DFT results

Q: What does LAK + Boltzmann transport with a constant relaxation time give for indium monobismuthide (P4/nmm) (DFT-r2SCAN optimised crystal structure) (remark: the same calculation in r2SCAN missed its lab check on Hall coefficients for a constant mean free path; without dispersion, so weakly bound layers or chains may lie too far apart; the mean Hall coefficient's sign depends on the scattering that is assumed)?
A: The ordinary weak-field Hall coefficient at 295 K (negative if electron-like) (field along a) is -7.50 ×10⁻¹⁰ m³/C, the ordinary weak-field Hall coefficient at 295 K (negative if electron-like) (field along c) is -5.74 ×10⁻¹⁰ m³/C and the ordinary weak-field Hall coefficient at 295 K (negative if electron-like) (averaged over directions) is -6.91 ×10⁻¹⁰ m³/C.

Task: estimate the PBEsol + Boltzmann transport with a constant mean free path result for CaPtSi (calcium platinum silicide) (P2$_{1}$3) (DFT-r2SCAN optimised crystal structure) (remark: the same calculation in r2SCAN missed its lab check).
Answer: ordinary weak-field Hall coefficient at 295 K (negative if electron-like) 8.82 ×10⁻¹⁰ m³/C

Task: estimate the r2SCAN + Boltzmann transport with a constant mean free path result for CaGaSn (P63/mmc) (r2SCAN structure) (remark: this method missed its lab check; a component's sign depends on the scattering that is assumed).
Answer: ordinary weak-field Hall coefficient at 295 K (negative if electron-like) (field along a) -40.1 ×10⁻¹⁰ m³/C, ordinary weak-field Hall coefficient at 295 K (negative if electron-like) (field along c) -28.0 ×10⁻¹⁰ m³/C and ordinary weak-field Hall coefficient at 295 K (negative if electron-like) (averaged over directions) -36.0 ×10⁻¹⁰ m³/C

Task: estimate the LAK + Boltzmann transport with a constant mean free path result for CaNi2Ge2 (I4/mmm) (r2SCAN structure) (remark: the same calculation in r2SCAN missed its lab check).
Answer: ordinary weak-field Hall coefficient at 295 K (negative if electron-like) (field along a) 0.245 ×10⁻¹⁰ m³/C, ordinary weak-field Hall coefficient at 295 K (negative if electron-like) (field along c) 0.926 ×10⁻¹⁰ m³/C and ordinary weak-field Hall coefficient at 295 K (negative if electron-like) (averaged over directions) 0.472 ×10⁻¹⁰ m³/C

Q: What does HSE06 + Boltzmann transport with a constant mean free path give for TaNiTe2 (Pmna) (r2SCAN structure, axes c < b < a) (remark: the same calculation in r2SCAN missed its lab check; without dispersion, so weakly bound layers or chains may lie too far apart; so anisotropic that a polycrystal's value can lie far from the mean)?
A: The ordinary weak-field Hall coefficient at 295 K (negative if electron-like) (field along a) is -14.0 ×10⁻¹⁰ m³/C, the ordinary weak-field Hall coefficient at 295 K (negative if electron-like) (field along b) is 18.5 ×10⁻¹⁰ m³/C, the ordinary weak-field Hall coefficient at 295 K (negative if electron-like) (field along c) is -30.2 ×10⁻¹⁰ m³/C and the ordinary weak-field Hall coefficient at 295 K (negative if electron-like) (averaged over directions) is -8.60 ×10⁻¹⁰ m³/C.

Q: What does HSE06 + Boltzmann transport with a constant relaxation time give for LaGaBi$_{2}$ intermetallic (P6/mmm) (DFT-r2SCAN optimised crystal structure) (remark: the same calculation in r2SCAN missed its lab check on Hall coefficients for a constant mean free path; without dispersion, so weakly bound layers or chains may lie too far apart; a component's sign depends on the scattering that is assumed; so anisotropic that a polycrystal's value can lie far from the mean)?
A: The ordinary weak-field Hall coefficient at 295 K (negative if electron-like) (field along a) is -6.72 ×10⁻¹⁰ m³/C, the ordinary weak-field Hall coefficient at 295 K (negative if electron-like) (field along c) is 21.9 ×10⁻¹⁰ m³/C and the ordinary weak-field Hall coefficient at 295 K (negative if electron-like) (averaged over directions) is 2.82 ×10⁻¹⁰ m³/C.

Q: What does LAK + Boltzmann transport with a constant relaxation time give for Ca$_{2}$MgPd$_{2}$ intermetallic (Immm) (r2SCAN-relaxed structure, a < b < c) (remark: the same calculation in r2SCAN missed its lab check on Hall coefficients for a constant mean free path; the mean Hall coefficient's sign depends on the scattering that is assumed)?
A: The ordinary weak-field Hall coefficient at 295 K (negative if electron-like) (field along a) is -0.031 ×10⁻¹⁰ m³/C, the ordinary weak-field Hall coefficient at 295 K (negative if electron-like) (field along b) is -0.890 ×10⁻¹⁰ m³/C, the ordinary weak-field Hall coefficient at 295 K (negative if electron-like) (field along c) is 0.078 ×10⁻¹⁰ m³/C and the ordinary weak-field Hall coefficient at 295 K (negative if electron-like) (averaged over directions) is -0.281 ×10⁻¹⁰ m³/C.

Task: estimate the r2SCAN + Boltzmann transport with a constant relaxation time result for Sr$_{5}$Sn$_{3}$ intermetallic (I4/mcm) (DFT-r2SCAN optimised crystal structure) (remark: this method missed its lab check on Hall coefficients for a constant mean free path; the structure isn't fully relaxed; its Fermi surface is small, so slight doping could change this greatly; a component's sign depends on the scattering that is assumed).
Answer: ordinary weak-field Hall coefficient at 295 K (negative if electron-like) (field along a) -676 ×10⁻¹⁰ m³/C, ordinary weak-field Hall coefficient at 295 K (negative if electron-like) (field along c) -424 ×10⁻¹⁰ m³/C and ordinary weak-field Hall coefficient at 295 K (negative if electron-like) (averaged over directions) -592 ×10⁻¹⁰ m³/C

Task: estimate the PBEsol + Boltzmann transport with a constant relaxation time result for tantalum heminitride (P$\bar{3}$m1) (DFT-r2SCAN optimised crystal structure) (remark: the same calculation in r2SCAN missed its lab check on Hall coefficients for a constant mean free path).
Answer: ordinary weak-field Hall coefficient at 295 K (negative if electron-like) (field along a) -1.27 ×10⁻¹⁰ m³/C, ordinary weak-field Hall coefficient at 295 K (negative if electron-like) (field along c) -1.12 ×10⁻¹⁰ m³/C and ordinary weak-field Hall coefficient at 295 K (negative if electron-like) (averaged over directions) -1.22 ×10⁻¹⁰ m³/C

Task: estimate the r2SCAN with spin–orbit coupling + Boltzmann transport with a constant mean free path result for YPd3S4 (Pm-3n) (r2SCAN structure) (remark: the same calculation in r2SCAN missed its lab check; the mean Hall coefficient's sign depends on the scattering that is assumed).
Answer: ordinary weak-field Hall coefficient at 295 K (negative if electron-like) 2.48 ×10⁻¹⁰ m³/C

Task: estimate the r2SCAN + Boltzmann transport with a constant relaxation time result for Li$_{2}$PdAl intermetallic (F$\bar{4}$3m) (DFT-r2SCAN optimised crystal structure) (remark: this method missed its lab check on Hall coefficients for a constant mean free path; the mean Hall coefficient's sign depends on the scattering that is assumed).
Answer: ordinary weak-field Hall coefficient at 295 K (negative if electron-like) 0.482 ×10⁻¹⁰ m³/C

Q: What does r2SCAN + Boltzmann transport with a constant relaxation time give for B33 ZrNi (r2SCAN-relaxed structure, a < c < b) (remark: this method missed its lab check on Hall coefficients for a constant mean free path; the lattice has imaginary phonons at 295 K in one or more functionals; a component's sign depends on the scattering that is assumed)?
A: The ordinary weak-field Hall coefficient at 295 K (negative if electron-like) (field along a) is -2.46 ×10⁻¹⁰ m³/C, the ordinary weak-field Hall coefficient at 295 K (negative if electron-like) (field along b) is 0.019 ×10⁻¹⁰ m³/C, the ordinary weak-field Hall coefficient at 295 K (negative if electron-like) (field along c) is -2.34 ×10⁻¹⁰ m³/C and the ordinary weak-field Hall coefficient at 295 K (negative if electron-like) (averaged over directions) is -1.59 ×10⁻¹⁰ m³/C.

Task: estimate the LAK + Boltzmann transport with a constant relaxation time result for monoclinic Nb$_{6}$C$_{5}$ (C2/m) (crystal structure from r2SCAN, cell edges c, a, b in order of increasing length) (remark: the same calculation in r2SCAN missed its lab check on Hall coefficients for a constant mean free path).
Answer: ordinary weak-field Hall coefficient at 295 K (negative if electron-like) (averaged over directions) -1.81 ×10⁻¹⁰ m³/C

Q: What does LAK + Boltzmann transport with a constant mean free path give for ScPtGe (scandium platinum germanide) (Pnma) (DFT-r2SCAN optimised structure, b$_{0}$ < a$_{0}$ < c$_{0}$) (remark: the same calculation in r2SCAN missed its lab check; so anisotropic that a polycrystal's value can lie far from the mean)?
A: The ordinary weak-field Hall coefficient at 295 K (negative if electron-like) (field along a) is 3.40 ×10⁻¹⁰ m³/C, the ordinary weak-field Hall coefficient at 295 K (negative if electron-like) (field along b) is 2.40 ×10⁻¹⁰ m³/C, the ordinary weak-field Hall coefficient at 295 K (negative if electron-like) (field along c) is 1.87 ×10⁻¹⁰ m³/C and the ordinary weak-field Hall coefficient at 295 K (negative if electron-like) (averaged over directions) is 2.56 ×10⁻¹⁰ m³/C.

Q: What does r2SCAN with spin–orbit coupling + Boltzmann transport with a constant relaxation time give for Mg$_{3}$Pt intermetallic (P6$_{3}$/mmc) (DFT-r2SCAN optimised crystal structure) (remark: the same calculation in r2SCAN missed its lab check on Hall coefficients for a constant mean free path; a component's sign depends on the scattering that is assumed)?
A: The ordinary weak-field Hall coefficient at 295 K (negative if electron-like) (field along a) is 1.14 ×10⁻¹⁰ m³/C, the ordinary weak-field Hall coefficient at 295 K (negative if electron-like) (field along c) is 3.31 ×10⁻¹⁰ m³/C and the ordinary weak-field Hall coefficient at 295 K (negative if electron-like) (averaged over directions) is 1.86 ×10⁻¹⁰ m³/C.

Q: What does PBEsol + Boltzmann transport with a constant mean free path give for Zr$_{2}$InC MAX phase (DFT-r2SCAN optimised crystal structure) (remark: the same calculation in r2SCAN missed its lab check; the mean Hall coefficient's sign depends on the scattering that is assumed; so anisotropic that a polycrystal's value can lie far from the mean)?
A: The ordinary weak-field Hall coefficient at 295 K (negative if electron-like) (field along a) is 1.64 ×10⁻¹⁰ m³/C, the ordinary weak-field Hall coefficient at 295 K (negative if electron-like) (field along c) is 4.68 ×10⁻¹⁰ m³/C and the ordinary weak-field Hall coefficient at 295 K (negative if electron-like) (averaged over directions) is 2.65 ×10⁻¹⁰ m³/C.

Task: estimate the LAK + Boltzmann transport with a constant relaxation time result for MgAlSi (Pnma) (r2SCAN structure, axes b < a < c) (remark: the same calculation in r2SCAN missed its lab check on Hall coefficients for a constant mean free path; a component's sign depends on the scattering that is assumed; so anisotropic that a polycrystal's value can lie far from the mean).
Answer: ordinary weak-field Hall coefficient at 295 K (negative if electron-like) (field along a) 0.093 ×10⁻¹⁰ m³/C, ordinary weak-field Hall coefficient at 295 K (negative if electron-like) (field along b) 0.412 ×10⁻¹⁰ m³/C, ordinary weak-field Hall coefficient at 295 K (negative if electron-like) (field along c) 0.457 ×10⁻¹⁰ m³/C and ordinary weak-field Hall coefficient at 295 K (negative if electron-like) (averaged over directions) 0.321 ×10⁻¹⁰ m³/C

Q: What does r2SCAN + Boltzmann transport with a constant mean free path give for SrPdGe$_{3}$ (strontium palladium germanide) (I4mm) (DFT-r2SCAN optimised crystal structure) (remark: this method missed its lab check; a component's sign depends on the scattering that is assumed; the bands' parts of the mean Hall coefficient nearly cancel, so unequal scattering could change even its sign)?
A: The ordinary weak-field Hall coefficient at 295 K (negative if electron-like) (field along a) is -1.13 ×10⁻¹⁰ m³/C, the ordinary weak-field Hall coefficient at 295 K (negative if electron-like) (field along c) is 2.36 ×10⁻¹⁰ m³/C and the ordinary weak-field Hall coefficient at 295 K (negative if electron-like) (averaged over directions) is 0.034 ×10⁻¹⁰ m³/C.

Q: What does LAK + Boltzmann transport with a constant mean free path give for Ni$_{2}$ZnGe (nickel zinc germanide) (Fm$\bar{3}$m) (DFT-r2SCAN optimised crystal structure) (remark: the same calculation in r2SCAN missed its lab check)?
A: The ordinary weak-field Hall coefficient at 295 K (negative if electron-like) is 0.523 ×10⁻¹⁰ m³/C.

Q: What does r2SCAN with spin–orbit coupling + Boltzmann transport with a constant mean free path give for parkerite-type Rh$_{3}$Bi$_{2}$S$_{2}$ (r2SCAN-optimized geometry, lattice parameters a > b > c) (remark: the same calculation in r2SCAN missed its lab check; a component's sign depends on the scattering that is assumed; so anisotropic that a polycrystal's value can lie far from the mean)?
A: The ordinary weak-field Hall coefficient at 295 K (negative if electron-like) (averaged over directions) is 3.10 ×10⁻¹⁰ m³/C.

Task: estimate the PBEsol + Boltzmann transport with a constant relaxation time result for Pd$_{5}$GaP (palladium gallium phosphide) (P4/mmm) (DFT-r2SCAN optimised crystal structure) (remark: the same calculation in r2SCAN missed its lab check on Hall coefficients for a constant mean free path; the lattice has imaginary phonons at 295 K in one or more functionals; the mean Hall coefficient's sign depends on the scattering that is assumed).
Answer: ordinary weak-field Hall coefficient at 295 K (negative if electron-like) (field along a) 3.75 ×10⁻¹⁰ m³/C, ordinary weak-field Hall coefficient at 295 K (negative if electron-like) (field along c) 0.127 ×10⁻¹⁰ m³/C and ordinary weak-field Hall coefficient at 295 K (negative if electron-like) (averaged over directions) 2.54 ×10⁻¹⁰ m³/C

Q: What does r2SCAN + Boltzmann transport with a constant mean free path give for LaI (P63/mmc) (r2SCAN structure) (remark: this method missed its lab check; the structure isn't fully relaxed; without dispersion, so weakly bound layers or chains may lie too far apart; the bands' parts of the mean Hall coefficient nearly cancel, so unequal scattering could change even its sign; so anisotropic that a polycrystal's value can lie far from the mean)?
A: The ordinary weak-field Hall coefficient at 295 K (negative if electron-like) (field along a) is -6.93 ×10⁻¹⁰ m³/C, the ordinary weak-field Hall coefficient at 295 K (negative if electron-like) (field along c) is -6.28 ×10⁻¹⁰ m³/C and the ordinary weak-field Hall coefficient at 295 K (negative if electron-like) (averaged over directions) is -6.71 ×10⁻¹⁰ m³/C.

Q: What does HSE06 + Boltzmann transport with a constant relaxation time give for MgAu$_{2}$Ga intermetallic (P6$_{3}$/mmc) (DFT-r2SCAN optimised crystal structure) (remark: the same calculation in r2SCAN missed its lab check on Hall coefficients for a constant mean free path; so anisotropic that a polycrystal's value can lie far from the mean)?
A: The ordinary weak-field Hall coefficient at 295 K (negative if electron-like) (field along a) is 2.89 ×10⁻¹⁰ m³/C, the ordinary weak-field Hall coefficient at 295 K (negative if electron-like) (field along c) is 0.132 ×10⁻¹⁰ m³/C and the ordinary weak-field Hall coefficient at 295 K (negative if electron-like) (averaged over directions) is 1.97 ×10⁻¹⁰ m³/C.

Q: What does r2SCAN + Boltzmann transport with a constant mean free path give for δ-Ni$_{2}$Al$_{3}$ (DFT-r2SCAN optimised crystal structure) (remark: this method missed its lab check)?
A: The ordinary weak-field Hall coefficient at 295 K (negative if electron-like) (field along a) is 2.36 ×10⁻¹⁰ m³/C, the ordinary weak-field Hall coefficient at 295 K (negative if electron-like) (field along c) is 3.63 ×10⁻¹⁰ m³/C and the ordinary weak-field Hall coefficient at 295 K (negative if electron-like) (averaged over directions) is 2.78 ×10⁻¹⁰ m³/C.